1. AuIn4Sb5 in I-4: r²SCAN computed band gap 0.0 eV
2. CuPt-ordered Ga0.5Al0.5As, under an applied pressure of 1.5 GPa: PBEsol computed band gap 0.9 eV
3. AuRb2I in Fm-3m: r²SCAN (remark: without LO-TO splitting) top optical phonon 74 cm-1
4. Ga2InP3 in Pmm2, using the InGa2As3 cell parameters: PBEsol computed band gap 0.4 eV
5. stannite-type InMn2CuSe4, -0.75% biaxial strain parallel to (001): PBEsol (remark: without LO-TO splitting) top optical phonon 238 cm-1
6. InRh2Fe in P4/mmm, -4.5% strain along [100], no Poisson relaxation: r²SCAN net moment 1.2 μB/atom
7. ordered SnS0.5Se0.5 in I41/amd: PET-MAD-S 1.6 (machine-learned potential) energy of formation -0.4 eV/atom
8. In3Zr in I4/mmm, +1.2% biaxial strain parallel to (001): LDA (remark: without LO-TO splitting) top optical phonon 180 cm-1